Computed values

Calculations on Br substituting for Te (4-fold site) in a sheet of LaTe3 (1 in 24) with PET-OMat-S (machine-learned potential) (remark: doubtful: it relaxed to a cell whose proportions differ from the given one's by over 8%) yield a substitution energy E_sub of -1.75 eV. Calculations on substitutional tungsten on the hafnium site (W(Hf)) in HfTi2CN2 in P3m1 (1 of 4 replaced) with PET-OMat-S (machine-learned potential) yield a substitution energy E_sub of 2.59 eV.